monoclinic gallium oxide, gallium-site vanadium, charge 0, spin 1, on the Ga site with 6 O at a mean 2.00 Å, about Cs symmetry, nucleus: V with 6 O at 1.95 to 2.09 Å, part of the defect and with the most spin by DD-PBE0 on HSE06 geometries → net spin on the atom (in its Voronoi cell) 1.859 electrons